Sn2GeSi (P-4m2), +1% biaxial strain in the (001) plane, other dimensions held by PBE+D3(BJ) => minimum optical phonon frequency ω_min at the Γ point (imaginary modes negative) 54.86 cm-1